perovskite CaTiO3 with 1 Bi for Ca and 1 K for Ca in 8 formula units, lowest arrangement found, stress-free, space group Pm, pseudocubic axes a ≤ b ≤ c, single domain at 0 K and fixed strain
functional: PBEsol
remark: the same calculation in r2SCAN+rVV10 missed its lab check; the perovskite cell's tilts and polarity may come from its cation order; a very soft mode makes the permittivity uncertain along one axis; functionals disagree over twofold along one direction; functionals give different space groups; the cell is polar, so this may be a frozen ferroelectric's response; r2SCAN+rVV10 overestimates undoped CaTiO3's permittivity
average static permittivity ⟨ε_s⟩: 118
zero-frequency relative permittivity along a: 144
static κ along the b axis: 176
static relative permittivity along the c axis: 32.8